DFT results

Crystal & Case & Method & Ti-site substitutional solution enthalpy of Nb [eV] & Solution energy of Nb on the Ti site at saturation [eV] & Volume change per Nb atom substituting for Ti [Å3] \\
\hline
α-Ti & dilute Nb impurity & r²SCAN & 0.37 & 0.37 & 1.2 \\